DFT results

Li15Mg9Pd11AgSn12 (space group P3m1) was studied in r2SCAN+rVV10, where its volume equals 16.6 Å³ per atom.
Within the Boltzmann equation for a metal (on r2SCAN's electron-phonon coupling, with PBEsol's spin-orbit correction), SrZrSb (space group P4/nmm) (spin-orbit: if heavy) is found to have a ρph(300 K) from r2SCAN with any SOC correction of 35.04 micro-ohm cm, an intrinsic (phonon-limited) resistivity along the easy transport direction at 300 K of 24.03 micro-ohm cm, a resistivity anisotropy ρ_max/ρ_min of 17.37, a r2SCAN electron mean free path at 300 K, including any spin-orbit correction of 15.9 nm, a Drude relaxation time at 300 K (r2SCAN, with any spin-orbit correction) of 22.9 fs and a ρ(300 K) for 8 nm × 8 nm wire (r2SCAN, SOC-corrected where applicable) of 47.6 micro-ohm cm.
Within r2SCAN+U, Cu2TaNb3O11 (space group C2/c) is found to have a bulk modulus of 178 GPa.
Within r2SCAN meta-GGA, TlAgZn2As2Se4S2 (space group I222) is found to have a formation energy from the elements of -0.45 eV atom⁻¹.
Ge1 Sb1 Zr1 (space group P4/nmm) was studied in vdW-DF-cx, where its volume equals 20.7 Å³ per atom.
Within HSE06+D3, As5 Br1 Cl2 Ga5 H5 I2 (space group Pmn2₁) is found to have a computed minimum vertical gap between the valence and conduction bands of 2.42 eV, a computed band gap including spin-orbit coupling of 2.28 eV, a ρ_calc of 4.23 g/cm^3 and an energy relative to the most stable decomposition products of 43 meV atom⁻¹.
Co7Pt (space group Fm-3m) was studied in r2SCAN meta-GGA, where its formation energy from the elements equals -0.01 eV atom⁻¹.
Within HSE06 hybrid DFT, sodium praseodymium tin selenide (NaPrSnSe₃) (space group Imm2) (remark: 4f levels left out) is found to have a computed minimum vertical gap between the valence and conduction bands of 1.95 eV and a computed band gap including spin-orbit coupling of 1.64 eV.
Within HSE06 hybrid DFT, barium dysprosium bismuth oxide (Ba₂DyBiO₆) (space group R3̄) is found to have a ρ_calc of 7.84 g/cm^3 and an energy relative to the most stable decomposition products of -80 meV atom⁻¹.
Within r2SCAN meta-GGA, yttrium cobalt boride (YCoB₄) (space group Pbam) is found to have a formation energy from the elements of -0.60 eV atom⁻¹.
NbSiSe (space group P4/nmm) was studied in r2SCAN meta-GGA, where its imaginary part of the interband dielectric function averaged over 800–2500 nm equals 10.1, its mean absorption cross section per unit volume of a small sphere in water at wavelengths from 700 to 1350 nm equals 6.5 μm² per μm³ and its mean absorption cross section per unit volume of a small sphere in water at wavelengths from 400 to 700 nm equals 10.6 μm² per μm³.
Within r2SCAN meta-GGA, As2 Sc4 Se3 (space group C2/m) (non-spin-polarized) is found to have a G-modulus of 46.8 GPa and a modulus of elasticity in tension of 114 GPa.
In4 Mg1 P4 Te1 (space group P3m1) was studied in r2SCAN+rVV10, where its net spin moment equals 0.00 μ_B/atom.
Within r2SCAN meta-GGA, a (112̄0) slab of barium hexafluoronickelate(IV) (space group R3̄m) (non-spin-polarized) is found to have a specific surface energy of 0.30 J/m^2.
Ca1 Ge1 Li2 Sn1 Te4 (space group Cm) was studied in r2SCANh, where its computed bandgap energy equals 1.45 eV.
TiSeI (space group P21/c) (no spin) was studied in r2SCAN+rVV10, where its formation energy from the elements equals -1.06 eV atom⁻¹.